Calculated properties

Calculations on monoclinic Cu2Ag2AuZn2 in C2/m, #12 with DFT (r2SCAN) yield a N(E_F) with SOC of 0.24 per eV per atom.
Calculations on rhombohedral LiCa3PtO6 in R-3c, #167 with DFT (r2SCAN) yield a N(E_F) with SOC of 0.38 per eV per atom and an E_coh (SOC) of 5.04 eV atom⁻¹.
Calculations on monoclinic HfTi3Bi in C2/m, #12 with DFT (r2SCAN) yield a N(E_F) with SOC of 0.49 per eV per atom.
Calculations on orthorhombic Sc3TaCo4 in Pmmm, #47 with DFT (r2SCAN) yield a N(E_F) with SOC of 0.32 per eV per atom and an E_coh (SOC) of 5.06 eV atom⁻¹.
With DFT (r2SCAN), we obtain for tetragonal WCr3 in P4/mmm, #123 a N(E_F) with SOC of 0.20 per eV per atom and an E_coh (SOC) of 4.38 eV atom⁻¹.
With DFT (r2SCAN), we obtain for tetragonal Ti4AlBi2 in I4/mcm, #140 a N(E_F) with SOC of 0.53 per eV per atom.
With DFT (r2SCAN), we obtain for orthorhombic Sc5HfNi6 in Immm, #71 a N(E_F) with SOC of 0.73 per eV per atom and an E_coh (SOC) of 4.92 eV atom⁻¹.
Calculations on rhombohedral Y2Ir3Si in R-3m, #166 with DFT (r2SCAN) yield a N(E_F) with SOC of 0.60 per eV per atom and an E_coh (SOC) of 6.33 eV atom⁻¹.
With r²SCAN+rVV10, we obtain for trigonal CoThBr in P-3m1, #164 a N(E_F) with SOC of 0.15 per eV per atom.
Calculations on tetragonal ZrTaMn2 in P4/mmm, #123 with DFT (r2SCAN) yield a N(E_F) with SOC of 0.56 per eV per atom and an E_coh (SOC) of 4.87 eV atom⁻¹.
With DFT (r2SCAN), we obtain for UFe3B2 in P6/mmm a N(E_F) with SOC of 0.64 per eV per atom.
With DFT (r2SCAN), we obtain for hexagonal Hf6FeAs2 in P-62m, #189 a N(E_F) with SOC of 0.58 per eV per atom.
With DFT (r2SCAN), we obtain for orthorhombic Ba2Pt3Ga5 in Ibam, #72 a N(E_F) with SOC of 0.38 per eV per atom.
Calculations on tetragonal CrNi3Pt4 in I4/mmm, #139 with DFT (r2SCAN) yield a N(E_F) with SOC of 1.01 per eV per atom and an E_coh (SOC) of 4.92 eV atom⁻¹.
With DFT (r2SCAN), we obtain for monoclinic Au8Sn2Ge in C2/m, #12 a N(E_F) with SOC of 0.34 per eV per atom.
Calculations on orthorhombic ZrTaRh2 in Amm2, #38 with DFT (r2SCAN) yield a N(E_F) with SOC of 0.69 per eV per atom and an E_coh (SOC) of 6.56 eV atom⁻¹.
With DFT (r2SCAN), we obtain for orthorhombic Au3SiBi in Pmn21, #31 a N(E_F) with SOC of 0.23 per eV per atom.
Calculations on Ta6VFe in I4/mmm with DFT (r2SCAN) yield a N(E_F) with SOC of 0.85 per eV per atom and an E_coh (SOC) of 6.78 eV atom⁻¹.
Calculations on monoclinic YAu8In2 in C2/m, #12 with DFT (r2SCAN) yield a N(E_F) with SOC of 0.31 per eV per atom.
With DFT (r2SCAN), we obtain for Ti2Ir in Cmcm a N(E_F) with SOC of 0.61 per eV per atom and an E_coh (SOC) of 5.99 eV atom⁻¹.
Calculations on LaThNi2 in P21/m with DFT (r2SCAN) yield a N(E_F) with SOC of 0.76 per eV per atom.
Calculations on orthorhombic Rh2TaIn in Pmmm, #47 with DFT (r2SCAN) yield a N(E_F) with SOC of 0.62 per eV per atom.
Calculations on tetragonal LaAu3In4 in P4/mmm, #123 with DFT (r2SCAN) yield a N(E_F) with SOC of 0.41 per eV per atom.
Calculations on monoclinic PuSbOS2 in P21/m, #11 with r²SCAN+rVV10 yield a N(E_F) with SOC of 0.65 per eV per atom.